Calculated properties

We ran r2SCAN-D4/SMD//B3LYP-D4 on the aqueous cleavage of the Si-N bond of SiF2-NH in the ring SiF2NH(SiH2NH) (a cluster model of silicon nitride) by HF (3 further explicit waters, etchant at 1 mol/L, associative path) (remark: this method missed its lab check; ωB97M-V's Si-N barriers are far below those from measured etch rates) and found that its Gibbs energy barrier at 25 °C (largest rise from the reactants or any minimum reached first) is 27.8 kJ/mol and its log10 of the Eyring rate per bond in s⁻¹ (25 °C, 1 mol/L of etchant) is 7.9. We ran PBE0-D3(BJ)/SMD//B3LYP-D4 on the aqueous cleavage of the Y-O bond of YCl2(H2O)-OY(OH)2(H2O) (a cluster model of Y2O3) by F⁻ (3 further explicit waters, etchant at 1 mol/L, an alternative to the lowest path found, a path on which the metal first binds the new group) (remark: this method missed its lab check; the metal has fewer neighbors than in many solids, so may react far more easily than its film; the metal may hold too few waters; ωB97M-V's barriers on metals are below measured ones; forms with a further bridge, which can be much lower, were left out) and found that its Gibbs energy barrier at 25 °C (largest rise from the reactants or any minimum reached first) is 49.2 kJ/mol. We ran ωB97M-V/SMD//B3LYP-D4 on the reaction in which HO2⁻ in water oxidizes the silicon–silicon bond of the Si model cluster SiH2(SiH3)-SiH3 (stepwise oxidation, etchant concentration 1 mol/L, no extra explicit H2O) (remark: this method missed its lab check; with so few waters the barrier may be far off) and found that its Gibbs energy barrier at 25 °C (largest rise from the reactants or any minimum reached first) is 30.4 kJ/mol and its log10 of the Eyring rate per bond in s⁻¹ (25 °C, 1 mol/L of etchant) is 7.5. We ran ωB97M-V/SMD//B3LYP-D4 on H2PO4⁻-mediated Si–N bond breaking in the Si(OH)2F-NHSiH3 cluster model of silicon nitride in water (associative attack at 1 molar etchant, with 3 more water molecules included explicitly) (remark: this method missed its lab check; ωB97M-V's Si-N barriers are far below those from measured etch rates) and found that its Gibbs energy barrier at 25 °C (largest rise from the reactants or any minimum reached first) is 39.0 kJ/mol, its log10 of the Eyring rate per bond in s⁻¹ (25 °C, 1 mol/L of etchant) is 6.0 and its log10 of the second-order Eyring rate constant per bond in L mol⁻¹ s⁻¹ (25 °C, dilute limit) is 6.0. We ran DLPNO-CCSD(T)/CBS//B3LYP-D4 plus ωB97M-V/SMD solvation on the aqueous cleavage of the Si-As bond of SiH2(OH)-AsH2 (a cluster model of arsenic-doped silicon) by NH2O⁻ (3 further explicit waters, etchant at 1 mol/L, associative path) (remark: this method missed its lab check) and found that its Gibbs energy barrier at 25 °C (largest rise from the reactants or any minimum reached first) is 39.0 kJ/mol and its log10 of the Eyring rate per bond in s⁻¹ (25 °C, 1 mol/L of etchant) is 6.0. When the aqueous reaction between the NH2O⁻ anion and Si(OH)2F-CH2SiH3 (a cluster analogue of SiC or SiCO) that breaks the Si–C linkage (3 further explicit waters, etchant at 1 mol/L, a second alternative to the lowest path found, direct path with no adduct) is calculated with r2SCAN-D4/SMD//B3LYP-D4 (remark: this method missed its lab check), the Gibbs energy barrier at 25 °C (largest rise from the reactants or any minimum reached first) is 136.4 kJ/mol. When aqueous-phase rupture of the Si–O linkage by the HF2⁻ ion in titanium silicate modeled as the cluster SiF3-OTi(OH)3 (plus 3 explicit H2O, etchant conc. 1 M, proceeding associatively on a path other than the lowest found) is calculated with LC-ωPBE-D3(BJ)/SMD//B3LYP-D4 (remark: this method missed its lab check; the metal has fewer neighbors than in many solids, so may react far more easily than its film; the metal may hold too few waters; forms with a further bridge, which can be much lower, were left out), the Gibbs energy barrier at 25 °C (largest rise from the reactants or any minimum reached first) is 66.0 kJ/mol. When H3PO4 attack on an In(OH)2(H2O)-NHIn(OH)2(H2O) cluster representing InN with In–N bond rupture in aqueous medium (pathway other than the lowest located, new ligand first coordinates at the metal center, 3 additional waters treated explicitly, 1 molar etchant) is calculated with ωB97M-V/C-PCM//B3LYP-D4 (remark: this method missed its lab check; the metal has fewer neighbors than in many solids, so may react far more easily than its film; the metal may hold too few waters; ωB97M-V's barriers on metals are below measured ones; forms with a further bridge, which can be much lower, were left out), the Gibbs energy barrier at 25 °C (largest rise from the reactants or any minimum reached first) is 78.1 kJ/mol.